DFT results

compound, space group, theory, heat of formation [eV per atom]
LiGeSi7, P-43m, DFT-HSE06, 0.10
NiMn3Mo2N6, R3m, DFT-r2SCAN, -0.49
Zn15SnS16, I-43m, r2SCANh, -0.94
MgPtV2O8, C2/m, r2SCAN+U, -2.08
Cd2V2O7 (cadmium pyrovanadate), C2/m, DFT-r2SCAN, -2.18
La3Nb3O11, Pnnn, DFT-r2SCAN, -3.29
Mg14Rh6IrCu21, P-1, DFT-r2SCAN, -0.21
CsTh6Al7Ge2Si9, P-6m2, DFT-r2SCAN, -0.48
CsYCdSe3, Cmcm, r2SCAN+rVV10, -1.61
Ga7RhTi8O28, P1, DFT-r2SCAN, -2.58
CsSi27Sb3, P-31m, DFT-r2SCAN, 0.01
hexagonal barium cobaltite, -, r2SCAN+U, -1.96